Formula, Symmetry, Case, Theory, Remark, Result
Cs4TeHI, No. 107, -, HSE06, -, ΔEf -1.04 eV atom⁻¹
Ti2WIn, No. 123, -, PBEsol, -, min. optical phonon freq. at Γ (imag. as negative) 122.9 cm^-1
ordered Mg0.5Hg0.5Se0.25S0.75, No. 6, -, PBEsol, -, cell volume per atom 24.8 Å³/atom
La3FeRu2Co6, No. 12, -, AM05, doubtful: it includes the strain energy of another functional's geometry, ΔEf 0.14 eV atom⁻¹
Ba4P2O, Cmce, -, HSE06, -, calculated band-gap energy 1.62 eV
RbLi2SeCl, No. 107, -, PBEsol, doubtful: two programs disagree under PBEsol, Poisson's ratio (Hill) 0.324
TlMgAlCl6, No. 149, -, r²SCAN, -, min. optical phonon freq. at Γ (imag. as negative) 43.90 cm^-1; average electronic part of the relative permittivity 2.896; long-wavelength index of refraction (isotropic average) 1.702; Δn (ne − no) 0.020
LaZnCd, No. 194, -, r²SCAN, -, cell volume per atom 24.9 Å³/atom
Ni2In-type Fe2Ge, -, -, HSE06, doubtful, cell volume per atom 13.5 Å³/atom
Ga3AlAs2P2, Cmm2, -, HISS, -, calculated smallest direct gap 2.180 eV
Ti3Mo3AgAl, No. 146, -, r²SCAN, -, ΔEf -0.07 eV atom⁻¹
RbLiZnF6, No. 149, uniaxial strain ε = -0.75% along [0001], BEEF-vdW, -, cell volume per atom 16.7 Å³/atom
NaIn2GaBr4, No. 10, -, PBEsol, -, CBM effective mass 0.26 mₑ
Ba2Al4Si3As, No. 115, -, AM05, -, density of states N(E) averaged over approximately EF ± 0.2 eV 0.324 states/eV per atom
ordered Cd0.5Hg0.25Zn0.25Se, No. 82, -, PBEsol, doubtful: the gap is so narrow that the bands may be inverted, CBM effective mass 0.02 mₑ
ordered Cd0.8Zn0.2Se0.4Te0.6, No. 160, -, SG4, -, cell volume per atom 30.5 Å³/atom
LaTi2AlC, No. 123, -, HSE06, -, bulk elastic modulus 107 GPa
La3Ge, No. 139, constrained to the La3Sn lattice, r²SCAN, -, density of states N(E) averaged over approximately EF ± 0.2 eV 1.251 states/eV per atom; mean Fermi speed 3.704 10⁵ m/s; direction-averaged Drude plasma frequency 4.308 eV; unscreened plasma energy in the basal plane 4.523 eV; directionally averaged resistivity–mean free path product 11.71 10⁻¹⁶ Ω m²; basal-plane ρλ 10.44 10⁻¹⁶ Ω m²
NbMo2Si6, No. 21, -, PBEsol, -, min. optical phonon freq. at Γ (imag. as negative) 176.9 cm^-1; electron-phonon interaction constant lambda 0.247; electron mean free path λ (300 K) 7.913 nm
InAl3AsBi3, No. 160, constrained to the InAl3AsSb3 lattice, HSE06, -, calculated band-gap energy 0.00 eV
CaRuO4, No. 88, +0.5% biaxial strain parallel to (001), r²SCAN, -, magnetization M 0.00 μB per atom
Sr2ScSbO6, No. 225, -, LDA, -, CBM effective mass 0.57 mₑ
BaSrPdSi, R3m, -, HSE06, -, cell volume per atom 35.9 Å³/atom
Ca2AlTaO6, No. 225, -, r²SCAN, without LO-TO splitting, highest Γ-point phonon frequency 929 cm^-1